Simulation summary

Q: What does DFT-r2SCAN give for Er5Co2Te2 [Cmcm]?
A: The Curie temperature excluding 4f moments is 150 K, the mean-field ordering temperature excluding 4f moments is 318 K, the Curie-Weiss temperature Θ_CW (4f moments not included) is 318 K and the energy span of the magnon dispersion is 348 meV.